- CuZn₂GaTe₄ (I-42m): AMSET without the carriers' screening of phonons (r²SCAN's bands fitted to HSE06's, with spin-orbit coupling) share of polar phonons in the pure crystal's scattering of holes at 900 K 92 %, ratio of the best axis's peak power factor with holes at 900 K by AMSET to the worst axis's at that doping 1.1, peak power factor with holes at 900 K by AMSET along the best axis 25.8 μW/(cm K²), conductivity with 10¹⁹ holes per cm³ at 900 K by AMSET 48 S/cm, mobility with 10¹⁹ holes per cm³ at 900 K by AMSET 30 cm²/(V s)
- Bi3InSe6 (R3m): AMSET without the carriers' screening of phonons (r²SCAN's bands fitted to HSE06's, with spin-orbit coupling) share of polar phonons in the pure crystal's scattering of holes at 900 K 91 %, ratio of the best axis's peak power factor with holes at 900 K by AMSET to the worst axis's at that doping 3.6, peak power factor with holes at 900 K by AMSET along the best axis 7.8 μW/(cm K²), conductivity with 10¹⁹ holes per cm³ at 900 K by AMSET 20 S/cm, mobility with 10¹⁹ holes per cm³ at 900 K by AMSET 8 cm²/(V s)
- chalcopyrite ZnSnP₂ (I-42d): AMSET without the carriers' screening of phonons (r²SCAN's bands fitted to HSE06's, with spin-orbit coupling) share of polar phonons in the pure crystal's scattering of holes at 900 K 84 %, ratio of the best axis's peak power factor with holes at 900 K by AMSET to the worst axis's at that doping 1.1, peak power factor with holes at 900 K by AMSET along the best axis 68.3 μW/(cm K²), conductivity with 10¹⁹ holes per cm³ at 900 K by AMSET 63 S/cm, mobility with 10¹⁹ holes per cm³ at 900 K by AMSET 40 cm²/(V s)
- rock-salt MgS: AMSET without the carriers' screening of phonons (r²SCAN's bands fitted to HSE06's, with spin-orbit coupling) share of polar phonons in the pure crystal's scattering of holes at 900 K 94 %, ratio of the best axis's peak power factor with holes at 900 K by AMSET to the worst axis's at that doping 1.0, peak power factor with holes at 900 K by AMSET along the best axis 13.8 μW/(cm K²), conductivity with 10¹⁹ holes per cm³ at 900 K by AMSET 4 S/cm, mobility with 10¹⁹ holes per cm³ at 900 K by AMSET 2 cm²/(V s)
- MgBe2Te3 (Cc): AMSET without the carriers' screening of phonons (r²SCAN's bands fitted to HSE06's, with spin-orbit coupling) share of polar phonons in the pure crystal's scattering of holes at 900 K 92 %, ratio of the best axis's peak power factor with holes at 900 K by AMSET to the worst axis's at that doping 1.1, peak power factor with holes at 900 K by AMSET along the best axis 16.4 μW/(cm K²), conductivity with 10¹⁹ holes per cm³ at 900 K by AMSET 28 S/cm, mobility with 10¹⁹ holes per cm³ at 900 K by AMSET 17 cm²/(V s)
- Mg7SiN6 (Ibam): AMSET without the carriers' screening of phonons (r²SCAN's bands fitted to HSE06's, with spin-orbit coupling) share of polar phonons in the pure crystal's scattering of holes at 900 K 96 %, ratio of the best axis's peak power factor with holes at 900 K by AMSET to the worst axis's at that doping 1.2, peak power factor with holes at 900 K by AMSET along the best axis 2.5 μW/(cm K²), conductivity with 10¹⁹ holes per cm³ at 900 K by AMSET 1 S/cm, mobility with 10¹⁹ holes per cm³ at 900 K by AMSET 1 cm²/(V s)
- Zn₃SeS₂ (Cc): AMSET without the carriers' screening of phonons (r²SCAN's bands fitted to HSE06's, with spin-orbit coupling) share of polar phonons in the pure crystal's scattering of holes at 900 K 94 %, ratio of the best axis's peak power factor with holes at 900 K by AMSET to the worst axis's at that doping 1.3, peak power factor with holes at 900 K by AMSET along the best axis 17.1 μW/(cm K²), conductivity with 10¹⁹ holes per cm³ at 900 K by AMSET 9 S/cm, mobility with 10¹⁹ holes per cm³ at 900 K by AMSET 6 cm²/(V s)
- rutile GeO2 (P42/mnm): AMSET without the carriers' screening of phonons (r²SCAN's bands fitted to HSE06's, with spin-orbit coupling) share of polar phonons in the pure crystal's scattering of holes at 900 K 100 %, ratio of the best axis's peak power factor with holes at 900 K by AMSET to the worst axis's at that doping 1.0, peak power factor with holes at 900 K by AMSET along the best axis 2.4 μW/(cm K²), conductivity with 10¹⁹ holes per cm³ at 900 K by AMSET 3 S/cm, mobility with 10¹⁹ holes per cm³ at 900 K by AMSET 2 cm²/(V s)